Calculated properties

a 3-atom Mn cluster on bare TaC(100) (unreacted with the surface) was studied in RPBE (remark: the same calculation in r2SCAN+rVV10 missed its lab check; its magnetic state differs between methods), where its relative energy of the upright or heaped isomer with respect to the flat-lying isomer equals 0.44 eV.
Within optB86b-vdW on r²SCAN geometries, Be on Si's site in Pd2Si (P-62m) (the lowest of the inequivalent sites, rich limits set by the pure elements or spontaneous vacancies, ignoring other compounds) (remark: not checked against measurements) is found to have a defect formation energy of dissolved Be, Pd-rich chemical potentials, bulk Be reference of -1.30 eV and a defect formation energy of dissolved Be, Si-rich chemical potentials, bulk Be reference of 0.72 eV.
N₂H₄* → NH₂NH* + H* on Ir(111) precovered with 2.9 PF₃/nm² (supercell area of 1.03 nm²) was studied in optB88-vdW//rev-vdW-DF2 (remark: the same calculation in rev-vdW-DF2 missed its lab check on clean surfaces' barriers; any barrier to entering the layer is left out), where its energy of the activated complex relative to the reactant in the gas phase equals -0.95 eV.
An ordered monolayer of the phosphonic acid C6H2F5O3P (R-PO(OH)2 → RPO3H* + ½ H2, R = pentafluorophenyl) on bare Ru(0001) (3.97 molecules per nm², 2 per cell) was studied in BEEF-vdW on rev-vdW-DF2 geometries (remark: this kind of calculation missed its lab check; such changes were mostly too negative), where its coating-induced work function change equals -0.51 eV.
Within r2SCAN meta-GGA, a V_O–2H complex near the interface of SiO₂ on the polar GaN faces (N-face (0001̄) GaN/a-SiO₂ interface 2, 1.4 Å into the SiO₂) (remark: one site in one model; a metastable level in HSE06; includes a wider rearrangement of the stack; the same calculation in HSE06 missed its lab check) is found to have an E(+2/+1) − E_V, with E_V of GaN of 2.25 eV.
a shorted capacitor of polar (Pca21) Hf0.5Zr0.5O2 (001) on Ti-ended TiN(111) and under Au(111) (8 cation planes thick, ordered alloy, rock-salt TiN and fcc Au strained to fit the film, abrupt single-domain model, polarization counted from cubic fluorite, polarized toward the top interface) was studied in HSE06 band edges on the r²SCAN+rVV10 line-up (remark: this method missed its lab check; an electrode reconstructed), where its Φ_n (P pointing away from the interface) equals 1.71 eV, its electron barrier height for polarization directed toward the interface equals 3.89 eV, its φ_Bp at the interface where P points from the electrode into the film equals 4.15 eV and its Φ_p (P pointing toward the interface) equals 1.97 eV.
Within rev-vdW-DF2, an ordered monolayer of the phosphonic acid C6H6F9O3P (R-PO(OH)2 → RPO3H* + ½ H2, R = 1H,1H,2H,2H-perfluorohexyl) on (111) face of bare platinum (grafting density 2.5 molecules/nm², 1 per simulation cell) (remark: this kind of calculation missed its lab check) is found to have a z_max(molecules) − z_max(uncoated surface), excluding H atoms of 8.1 Å.
Within r²SCAN-D4/SMD//B3LYP-D4, water-induced Si–Ge bond scission in aqueous Si(OH)₃-Ge(GeH₃)₃ (a molecular model of SiGe) (3 additional explicit water molecules, pure water, associative mechanism) (remark: this method missed its lab check; ωB97M-V's barriers for Ge and SiGe are far above those from measured etch rates) is found to have a Gibbs free energy barrier at 25 °C (largest rise from the reactants or any preceding minimum) of 57.1 kJ mol⁻¹ and a base-10 logarithm of the per-bond Eyring rate (s⁻¹) in neat water at 25 °C of 2.8.
the transition state of the gas-phase protolysis MoH2(EtCp)2 + CH3OH → MoH2(CH3O)(EtCp) + EtCpH (singlet path; EtCpH: 1-ethylcyclopentadiene) was studied in ωB97X-D3(BJ), where its r(H–C) for the bond being formed equals 1.34 Å and its MBO(H···C) for the bond being formed equals 0.55.
solid Os(C10H22N2)O2 (C10H22N2 has SMILES CC(C)(C)[N-]CC[N-]C(C)(C)C) (molecular crystal, space group Pbcn, 4 formula units per primitive cell) was studied in rev-vdW-DF2 (remark: this method missed its lab check on differences between like compounds), where its ΔE_ZPE (gas minus crystal) equals -2.7 kJ mol⁻¹.
The reaction Ge-H* + SiH2Cl2 → Ge-Cl* + SiH3Cl (ligand's swap with surface hydrogen) on dimerized Ge(100)-(2×1), θ(H) = 1 ML, one H on every dimer atom (cell cross-section 1.28 nm² parallel to the surface) was studied in transition-state theory on ωB97M-V//r²SCAN+rVV10 (remark: not checked against measurements), where its lg(k/s⁻¹), adsorbed state → TS, at 300 °C equals -0.8 and its lg(k/s⁻¹), adsorbed state → TS, at 400 °C equals 1.2.
S on C's site next to Ti on Si's site in 4H-SiC (P63mc) (4H polytype, charge +1, spin 1/2, on the quasi-cubic site of C and the quasi-cubic site of Si, about Cs symmetry, nucleus: Si with 4 C at 1.83 to 1.91 Å, 3.23 Å from the atom with the most spin, mean of 2 alike) was studied in r²SCAN on HSE06 geometries (remark: not fully relaxed), where its net unpaired spin inside the atomic Voronoi polyhedron equals 0.007 electrons.
An H atom (neighbours Zn at 1.63 Å (which has 3 O), In at 1.88 Å (5 O); nearest O at 2.56 and 2.63 Å) at an O vacancy holding one H (charge +1; as H on metal; the missing O was bonded to 3 In and 1 Zn; nearest metals In at 1.8 Å, Zn at 2.0 Å, In at 2.2 Å, Ga at 3.5 Å and Zn at 3.7 Å) in In-Ga-Zn oxide (amorphous, 2:1:2 metal atomic ratio) was studied in HSE06 on r²SCAN geometries (remark: such values missed their lab check, which had only other elements; a learned potential made the glass; includes a lasting rearrangement of the glass), where its C_Q(²H) equals 0.084 MHz and its asymmetry η_Q of the quadrupole coupling tensor equals 0.23.
Within ωB97M-V/SMD//B3LYP-D4, Si-C bond rupture in the SiF₃-CH₂Cl model cluster by OH⁻(aq), representing a pristine or plasma-processed low-k film (3 added explicit waters, c(etchant) = 1 mol/L, along the associative path) (remark: this method missed its lab check) is found to have a Gibbs free energy barrier at 25 °C (largest rise from the reactants or any preceding minimum) of 125.4 kJ mol⁻¹, a log10 of the per-bond transition state theory rate in s⁻¹ at 25 °C in 1 M etchant of -9.2 and a log k_2 (Eyring, per bond, k_2 in M⁻¹ s⁻¹, 25 °C, infinite dilution) of 3.1.
scission of surface-bound Hf(NH₃)Cl into surface-bound HfCl and NH₃ on the Hf/N termination of HfN(100) was studied in rev-vdW-DF2 (remark: this method missed its lab check; the saddle is mainly another motion than the bond's breaking), where its forward barrier E_a,fwd, referenced to the adsorbed reactant equals 0.55 eV.
the reaction Me-amd* → CH3CNCH3* + CH3N* on Sc/Si-terminated ScSi(010) (axes c < a < b) (Me-amd: N,N'-dimethylacetamidinate) was studied in harmonic transition-state theory on r²SCAN+rVV10//rev-vdW-DF2 (remark: the same calculation in rev-vdW-DF2 missed its lab check on barriers; the surface itself rearranges; the barrier may be too low, as DFT didn't follow the whole path), where its log10 k_fwd (s⁻¹) at 200 °C equals -5.7, its log10 k_fwd (s⁻¹) at 300 °C equals -2.6, its log10 k_fwd (s⁻¹) at 400 °C equals -0.3 and its log10 k_b (s⁻¹ per site, unit coverages) at 300 °C equals 3.6.
Within r²SCAN molecular dynamics, the recoil ejection of AlF from the surface of initially clean Al(110) with 6.7 F atoms added per nm² (AlF with 4 Al-F bonds to the surface given 8.25 eV of translational energy straight out along the normal, its Al starting 1.64 Å under the highest atom, single run in a 0.90 nm² cell at 0 K) is found to have a maximum displacement magnitude among slab atoms when the AlF has just cleared the surface of 0.88 Å.
An ordered monolayer of the phosphonic acid C8H19O3P (R-PO(OH)2 → RPO3H* + H*, R = octyl, H* on a surface anion) on bare tetragonal SrTiO3(001), SrO-ended (grafting density 2.2 molecules/nm², 2 per simulation cell) was studied in rev-vdW-DF2 (remark: protons moved, so the layer isn't quite the equation's product; includes a rearrangement of the surface), where its N_gauche in the tails equals 0 per cell, its mean number of adsorbate–substrate bonds equals 5 per molecule and its mean molecule–substrate oxygen–strontium bond distance equals 2.61 Å.
The reaction I* + H* → HI(g) (recombinative desorption) at the two atoms of one dimer (Ge-I and Sn-H) on otherwise bare Ge(001)-(2×1) (cell cross-section 2.56 nm² parallel to the surface) was studied in RPBE//r²SCAN+rVV10 (remark: r2SCAN+rVV10 missed its lab check on barriers), where its E_a equals 1.15 eV, its energy barrier of the reverse surface reaction, from adsorbed products equals 0.03 eV and its overall energy barrier including desorption (largest rise from any state to a later one) equals 1.15 eV.
the N_O defect near the Al₂O₃-on-Al₀.₂₅Ga₀.₇₅N(0001) interface (N-face (0001̄) Al₀.₂₅Ga₀.₇₅N/a-Al₂O₃ interface 2, site 1.7 Å into the Al₂O₃, bonded to 3 Al) was studied in r2SCAN meta-GGA (remark: one site in one model; the glass itself may hold the carrier; includes a wider rearrangement of the stack; not converged with the cell's size; the same calculation in HSE06 missed its lab check), where its E(+2/0) − E_V, with E_V of Al₀.₂₅Ga₀.₇₅N equals 0.11 eV.
the reactant complex of the gas-phase protolysis Nb(NH2)F4 + NH3 → Nb(NH2)2F3 + HF (singlet) was studied in PBE0-D3(BJ)//ωB97X-D3(BJ) (remark: not checked against measurements), where its ΔH_298 with respect to the isolated reactants equals -83.8 kJ mol⁻¹.
Within LAK on r²SCAN geometries, an In atom (bonded to 5 O; 2.97 Å from the defect) at an O vacancy with one H 3.9 Å away (charge +1; as H on metal; the missing O was bonded to 1 In and 3 Zn; the metals nearest to the vacant site are Zn at 2.0 Å, Zn at 2.1 Å, Zn at 2.4 Å, In at 2.5 Å and In at 3.0 Å) in In-Ga-Zn oxide (amorphous, 3:1:1 metal atomic ratio) (remark: such values missed their lab check, which had only other elements; a learned potential made the glass) is found to have a ¹¹⁵In C_Q of -169 MHz.
Within r2SCAN meta-GGA, bismuth replacing yttrium in cubic O₃Y₂ (Y site with O coordination number 6 and average bond distance 2.28 Å, supercell moment 0 μB for charge -2, 1 μB for charge -3, metastable atomic arrangement for charge -3) (remark: one charge is never the lowest (negative U); one charge would lose its carrier to a band; the host also self-traps holes; from an extrapolated curve; such barriers missed their lab check, and real ones can be far lower) is found to have a nonradiative hole capture barrier in the Marcus approximation, charge state -3 before capture of 2.33 eV.
a bilayer of GaSe-type Ga2SeTe (Se-Ga-Ga-Te from the bottom) on SnSe2 sliding from AbC AccA to AbC BaaB stacking (stacking listed bottom to top, anions in uppercase, layers strained to a common in-plane lattice constant) was studied in r²SCAN+rVV10 (remark: not checked against measurements), where its a equals 3.866 Å, its ε_biax(SnSe₂ layer) equals 1.31 %, its biaxial strain of the GaSe-type Ga2SeTe (Se-Ga-Ga-Te from the bottom) layer equals -1.25 %, its magnitude of the electrostatic potential step across a lone GaSe-type Ga2SeTe layer on this lattice equals 0.339 V, its change in the electrostatic potential rise from the vacuum below to the vacuum above equals -61.7 mV and its switchable 2D sheet polarization (half the size of the change in dipole per area normal to the plane) equals 0.273 pC/m.
Within RPBE on r²SCAN geometries, germanium replacing zirconium in NZr (Fm3̄m, cubic) (Δμ_i ≤ 0 and vacancy E_f ≥ 0 as the only bounds on the rich limits, no limits from other compounds) (remark: not checked against measurements) is found to have a defect formation energy of dissolved Ge, Zr-rich chemical potentials, bulk Ge reference of 4.57 eV and a defect formation energy of dissolved Ge, N-rich chemical potentials, bulk Ge reference of 2.60 eV.
Within HSE06 hybrid DFT, gold replacing gallium in GaP (charge +1, spin 3/2, about Td symmetry, nucleus: P with 4 Ga at 2.36 Å, 9.74 Å from the atom with the most spin, mean of 12 alike) (remark: the ground state is unsure; the isotropic part lacks core polarization) is found to have a ³¹P isotropic hyperfine interaction a_iso of 2.73 MHz and a b(³¹P) (A∥ = a + 2b) of 1.09 MHz.
The recoil ejection of Hf from the surface of hydroxylated monoclinic HfO₂(1̄11) (2.3 terminal and 2.3 bridging OH per nm²) with OH replaced by Cl at 0.8 per nm² (kick along the outward normal to the Hf atom, which has 6 Hf-O and 1 Hf-Cl bonds to the surface and lies 1.91 Å below the highest atom, 1.31 nm² cell at 0 K, one trajectory after a recoil of 23.75 eV, the departing fragment being the kicked atoms with any ligands that hung on them, less any that have broken away) was studied in r²SCAN molecular dynamics, where its fragment magnetic moment from atomic-sphere integration, t = 126.85 fs equals 0.00 Bohr magnetons, its fragment magnetic moment from atomic-sphere integration, t = 176.4 fs equals 0.00 Bohr magnetons and its fragment magnetic moment from atomic-sphere integration, t = 207.65 fs equals 0.00 Bohr magnetons.
Within TASK on r²SCAN geometries, the 4H polytype of SiC (P6₃mc) with vanadium substituted for 2.78% of its carbon atoms (1.3×10²¹ dopants per cm³) (neutral dopants in a periodic supercell, hexagonal site with 4 Si neighbours, lattice fixed at the undoped host's r2SCAN values, site symmetry m, without spin-orbit coupling) (remark: not checked against measurements; another form is close in energy, and other methods may prefer it) is found to have an energy shift of the top of the valence band on doping, with the cores of the host atoms lined up of -0.129 eV, a retained spectral weight at the valence band maximum (VBM) of 82 %, a V character at the top of the valence band of 0.8 %, a valence band edge spin splitting (minority minus majority) of 0.009 eV, a conduction-band shift ΔE_c relative to the undoped crystal, aligned at the host cores of -0.081 eV and a spectral weight retained by the conduction band edge of 81 %.
Within HSE06 hybrid DFT, the aluminum-titanium pair (Al_Hf–Ti_Hf) in ordered Hf₀.₅Zr₀.₅O₂ (Pc, monoclinic) (polar orthorhombic phase, Hf and Zr in alternate (001) planes, charge 0, spin 1/2, about C1 symmetry, nucleus: Zr with 7 O at 2.05 to 2.34 Å, 3.57 Å from the atom with the most spin) (remark: a lower, rearranged state exists; the isotropic part is numerically unsure by about 3 MHz; the isotropic part lacks core polarization) is found to have a ⁹¹Zr Fermi contact term A_iso of 2.40 MHz.
Within r2SCAN meta-GGA, a near-interfacial O vacancy in the Al₂O₃/In₀.₅Ga₀.₅As(001) heterostructure (As-terminated substrate) (5.2 Å into the amorphous Al2O3 from interface 1, the upper As-terminated (001) face of In0.5Ga0.5As against Al2O3, total charge +2, reaction: H in the O vacancy + H on a nearby anion → the vacancy + H2) (remark: one path at one site in one model; the bonds that change differ from those named; an end point may not be fully relaxed; may include a change elsewhere in the stack; the top is that of another move than the named bonds'; more than one step, with one saddle converged; the path dips below its start; the reactants have a lower arrangement; only H's modes are counted, with one too many at the saddle; not checked against measurements) is found to have a zero-point energy correction to the forward activation energy, with hydrogen of -0.118 eV, a forward-barrier shift from zero-point motion with deuterium of -0.084 eV, a ZPE(transition state) − ZPE(final state) for hydrogen of -0.005 eV, a ΔE_ZPE,rev (D) of -0.003 eV, a ΔZPE of reaction for H of -0.113 eV and a ZPE correction to the reaction energy (D) of -0.080 eV.
Within HSE06 on r²SCAN geometries, an In atom (bonded to 5 O; to 6 O without the defect; 3.43 Å from the defect) at an O vacancy (charge 0; the missing O was bonded to 3 In; nearest metals In at 1.9 Å, In at 2.0 Å, In at 2.5 Å, Zn at 3.0 Å and Zn at 3.1 Å) in indium zinc oxide (amorphous, 2 In per 1 Zn) (remark: such values missed their lab check, which had only other elements; a learned potential made the glass) is found to have a ¹¹⁵In C_Q of 247 MHz.
The band of the bend of OH bonded to Si (mixed with the Si-O stretch of OH bonded to Si; motion of the slab's own bonds; one mode per cell) at the reacting site before the step O-H* + MoO2Cl2 → O-MoO2Cl* + HCl on Si₀.₅Ge₀.₅(100) with every dimer's Si capped by OH and its Ge by H, the OH groups on alternate sides of the row (cell covering 1.2 square nanometres) was studied in r²SCAN+rVV10 (remark: not checked against measurements; one random arrangement of the alloy), where its IR intensity per cell with the field normal to the surface equals 7.8 km/mol.